{"formula": "Ag5PTe2Se4", "sg": "Amm2", "xc": "r2SCAN+rVV10", "ratio of absorption cross-section to particle volume for a small sphere suspended in water at wavelengths of 400 to 700 nm [μm²/μm³]": 11, "ratio of absorption cross-section to particle volume for a small sphere suspended in water at wavelengths of 700 to 1350 nm [μm²/μm³]": 3.4}
{"formula": "Fe2Ni3Zn", "sg": "P4/mmm", "xc": "r²SCAN", "bulk elastic modulus [GPa]": 184}
{"formula": "Ba4GeBr4", "sg": "C2/m", "xc": "r2SCAN+rVV10 shifted to the HSE06 gap", "RI (λ = 589 nm, ⊥ ab plane)": 2.58, "refractive index n along [100] at λ = 589 nm": 2.47, "refractive index n along [010] at λ = 589 nm": 2.22}
{"formula": "Sr6As2PCl3", "sg": "C2/m", "xc": "r2SCAN+rVV10", "ΔE(VB1–VB2) [eV]": 0.00}
{"formula": "CaAg2Zn4", "sg": "I4/mmm", "xc": "r²SCAN", "position of the reflectivity dip [nm]": 570, "reflectivity at the dip [%]": 48}
{"formula": "YSc3", "sg": "P6_3/mmc", "xc": "r²SCAN", "atomic volume [Å³/atom]": 27.1}
{"formula": "RbSrMoF6", "sg": "Imma", "xc": "r2SCAN+U", "Rb 4p PDOS per atom integrated over occupied states": 6.0, "centroid of the occupied Rb 4p PDOS (E_VBM = 0) [eV]": -9.41, "Mo 4d PDOS per atom integrated over occupied states": 3.9, "centroid of the occupied Mo 4d PDOS (E_VBM = 0) [eV]": -2.68, "F 2p PDOS per atom integrated over occupied states": 5.7, "centroid of the occupied F 2p PDOS (E_VBM = 0) [eV]": -4.06}
{"formula": "La4NiIn12", "sg": "Im-3m", "xc": "r²SCAN", "atomic volume [Å³/atom]": 25.6}
{"formula": "TiTaZn", "sg": "Cmme", "xc": "r²SCAN", "Zn–Zn nearest-neighbor distance [Å]": 2.62, "d_NN(Ti–Zn) [Å]": 2.75, "Ta–Ta nearest-neighbor distance [Å]": 2.77}
{"formula": "Pd8Cu2Bi", "sg": "C2/m", "xc": "r²SCAN", "stiffness matrix element C44 [GPa]": 60.3, "stiffness matrix element C55 [GPa]": 24.9, "stiffness matrix element C66 [GPa]": 58.9, "stiffness matrix element C15 [GPa]": -19.9, "stiffness matrix element C25 [GPa]": -2.9, "stiffness matrix element C35 [GPa]": 16.4}
{"formula": "ordered Mg0.75Hg0.25S", "sg": "Pmn2_1", "xc": "r²SCAN", "ΔE(VB1–VB2) [eV]": 0.00}
{"formula": "SrNi2Si2", "sg": "Cmcm", "xc": "r²SCAN", "calculated E_g [eV]": 0.00}
{"formula": "K2TiPoS2", "sg": "Cmcm", "xc": "r2SCAN+rVV10", "effective mass of electrons [m₀]": 0.90}
{"formula": "MnRh5In4", "sg": "P4/mmm", "xc": "r²SCAN", "interband contribution to ε_2 at 0.5 eV": 33, "interband contribution to ε_2 at 0.75 eV": 33, "interband contribution to ε_2 at 1 eV": 31, "interband contribution to ε_2 at 1.25 eV": 25, "interband contribution to ε_2 at 1.5 eV": 23, "interband contribution to ε_2 at 2 eV": 19}
{"formula": "Ca8AuIn2", "sg": "C2/m", "xc": "r²SCAN", "stiffness matrix element C46 [GPa]": 4.2}
{"formula": "Rb2NaBiCl6", "sg": "P21/c", "xc": "r2SCAN+rVV10", "enthalpy of formation [eV atom⁻¹]": -1.90}
{"formula": "PuWC2", "sg": "Pnma", "xc": "r²SCAN", "shear modulus μ [GPa]": 134, "Young's modulus [GPa]": 333, "Poisson's ratio (μ)": 0.24, "theoretical density [g/cm3]": 14.4, "bulk modulus of elasticity [GPa]": 213, "universal anisotropy index (5G_V/G_R + K_V/K_R − 6)": 0.19}
{"formula": "inverse perovskite Sc3AlC", "xc": "r²SCAN", "stiffness matrix element C11 [GPa]": 234, "stiffness matrix element C12 [GPa]": 42.1, "stiffness matrix element C44 [GPa]": 86.9}
{"formula": "La3ScSb5", "sg": "P63/mcm", "xc": "r2SCAN+rVV10", "atomic volume [Å³/atom]": 28.5}
{"formula": "Sr2PdAg3", "sg": "Pmm2", "xc": "r²SCAN", "unscreened plasma frequency [eV]": 4.76, "root-mean-square Fermi velocity [×10⁵ m/s]": 7.84, "interconnect figure of merit ρλ [×10⁻¹⁶ Ω m²]": 17.7, "lowest Drude plasma frequency [eV]": 3.96, "largest intraband plasma frequency [eV]": 5.17, "ρλ along the most favorable axis [×10⁻¹⁶ Ω m²]": 14.7}
{"formula": "LiZrSbS4", "sg": "Imma", "xc": "r²SCAN", "m_h* along c [m₀]": 0.24, "m_h* (∥ a) [m₀]": 0.41, "effective hole mass parallel to b [m₀]": 0.60}
{"formula": "CaLaN", "sg": "P4/nmm", "xc": "r2SCAN+rVV10", "fractional change in magnetic moment per fractional change in volume": -1.29, "bulk modulus of elasticity [GPa]": 51.9}
{"formula": "Ac2IrBr", "sg": "R-3m", "xc": "r2SCAN+rVV10", "unscreened plasma frequency [eV]": 2.33, "root-mean-square Fermi velocity [×10⁵ m/s]": 5.19, "interconnect figure of merit ρλ [×10⁻¹⁶ Ω m²]": 48.9, "lowest Drude plasma frequency [eV]": 0.93, "largest intraband plasma frequency [eV]": 2.77, "ρλ along the most favorable axis [×10⁻¹⁶ Ω m²]": 35.0}
{"formula": "BaMg2PtIn", "sg": "I4mm", "xc": "r²SCAN", "interband ε_2 averaged over 800–2500 nm": 36}